First-principles data

According to r²SCAN+rVV10, CeTh3O8 in R-3m has a bulk modulus of 201 GPa.

According to r²SCAN, Tb5Ru2O12 in C2/m has a bulk modulus of 171 GPa.

At the r²SCAN+rVV10 level, tetragonal Cu2As in P4/nmm, no. 129 shows a bulk modulus of 126 GPa.

According to r²SCAN, orthorhombic InWO4 in Cmmm, no. 65 has a bulk modulus of 214 GPa.

At the r²SCAN level, monoclinic HgCd2S3 in Cc, no. 9 shows a bulk modulus of 60 GPa.

According to r²SCAN, orthorhombic FeIr5Al6 in Cmmm, no. 65 has a bulk modulus of 244 GPa.

At the LDA level, Co2Ga3 in P-3m1 shows a bulk modulus of 171 GPa.

At the r²SCAN level, tetragonal Cu2BeSnTe4 in I-4, no. 82 shows a bulk modulus of 54 GPa.

At the r²SCAN level, tetragonal Ga2Se5 in I4/m, no. 87 shows a bulk modulus of 24 GPa.

According to r²SCAN+D4, tetragonal Nb3Te2 in I4/mmm, no. 139 has a bulk modulus of 59 GPa.

At the r²SCAN level, rhombohedral Sc2AsSe in R-3m, no. 166 shows a bulk modulus of 88 GPa.

At the r²SCAN level, calcite-type CrBO3 shows a bulk modulus of 215 GPa.

At the r²SCAN+U level, LaNiO2(O2) in P-1 shows a bulk modulus of 111 GPa.

At the r²SCAN level, tetragonal Sc2TiIr5B2 in P4/mbm, no. 127 shows a bulk modulus of 252 GPa.

According to r²SCAN, orthorhombic OsSi2 in Cmce, no. 64 has a bulk modulus of 221 GPa.

According to r²SCAN+U, rhombohedral InRhF6 in R-3, no. 148 has a bulk modulus of 40 GPa.

At the r²SCAN level, tetragonal RbMnTe2 in I-4m2, no. 119 shows a bulk modulus of 23 GPa.

At the r²SCAN level, tetragonal K3Ta(O2)4 in I-42m, no. 121 shows a bulk modulus of 38 GPa.

At the r²SCAN level, triclinic Na4WO5 in P-1, no. 2 shows a bulk modulus of 70 GPa.

At the r²SCAN level, triclinic Na3B7O12 in P-1, no. 2 shows a bulk modulus of 40 GPa.

According to r²SCAN, orthorhombic Mn3Fe3Ga2 in Pmmm, no. 47 has a bulk modulus of 122 GPa.

At the r²SCAN level, trigonal Li2TiN2 in P-3m1, no. 164 shows a bulk modulus of 136 GPa.

At the r²SCAN level, rhombohedral Ba5Al9 in R-3m, no. 166 shows a bulk modulus of 39 GPa.

At the r²SCAN level, Os2Si3 in Pbcn shows a bulk modulus of 242 GPa.